r2SCAN+rVV10 predicts that the reaction Hf-O + HCl → Hf-Cl + H-O of one molecule with one Hf-O bond in non-crystalline Hf2Si2O5N2 (one 2.04 Å bond picked for low TS energy and forming Hf–O–Hf angles of 100° and 143°, with 2 N and 3 O on the attacked Hf and 3 Hf on the leaving O) (remark: this method missed its lab check on reaction energies; a learned potential made the glass; the search is unsure in glasses with a metal; the molecule splits at another bond first; the attacked bond doesn't fully break) has a reaction energy (from the free gas and the empty glass, negative if favourable) of -1.16 eV.